{"formula": "NaCl-type SnAs", "case": "uniaxially strained by +2% along [001], zero transverse strain", "xc": "DFT (PBEsol)", "mean distance to the nearest neighbour [Å]": 2.856, "shortest distance from Sn to its first shell of neighbours [Å]": 2.856, "longest distance from Sn to its first shell of neighbours [Å]": 2.913}
{"formula": "LaAg intermetallic", "sg": "Pm-3m, cubic", "case": "keeping the ScAg lattice", "xc": "DFT (PBEsol)", "mean distance to the nearest neighbour [Å]": 2.929, "mean distance from the La site to its 8 nearest neighbours [Å]": 2.929}
{"formula": "Ag2CuIn intermetallic", "sg": "I-4m2, tetragonal", "case": "keeping the Ag2CuAl lattice", "xc": "DFT (PBEsol)", "mean distance to the nearest neighbour [Å]": 2.705, "mean distance from the In site to its 12 nearest neighbours [Å]": 2.758}
{"formula": "antiperovskite Ni3CdC", "sg": "Pm-3m", "case": "on the lattice of Ni3CdN", "xc": "DFT (PBEsol)", "mean distance to the nearest neighbour [Å]": 2.056, "mean distance from the C site to its 6 nearest neighbours [Å]": 1.899}
{"formula": "yttrium gallium nitride YGaN2", "sg": "P3m1, trigonal", "case": "-2.25% biaxial strain in (11-20), no Poisson relaxation", "xc": "DFT (PBEsol)", "mean distance to the nearest neighbour [Å]": 1.990, "shortest distance from N to its first shell of neighbours [Å]": 1.895, "longest distance from N to its first shell of neighbours [Å]": 2.277}
{"formula": "MgAl intermetallic", "sg": "Fd-3m, cubic", "case": "keeping the LiAl lattice", "xc": "DFT (PBEsol)", "mean distance to the nearest neighbour [Å]": 2.736, "mean distance from the Mg site to its 8 nearest neighbours [Å]": 2.736}
{"formula": "MgAl2O4 spinel", "sg": "Fd-3m, cubic", "case": "uniaxially strained by -3% along [001], zero transverse strain", "xc": "DFT (PBEsol)", "mean distance to the nearest neighbour [Å]": 1.897, "shortest distance from O to its first shell of neighbours [Å]": 1.893, "longest distance from O to its first shell of neighbours [Å]": 1.921}
{"formula": "NaNCO", "sg": "R3m", "case": "+2.4% biaxial strain in the (0001) plane, other dimensions held", "xc": "r2SCAN meta-GGA", "mean distance to the nearest neighbour [Å]": 1.513, "shortest distance from N to its first shell of neighbours [Å]": 1.188, "longest distance from N to its first shell of neighbours [Å]": 1.188}